According to DFT-r2SCAN, CoMn3As4 (space group P2/m) has a magnetic moment of 1.5 μB/atom.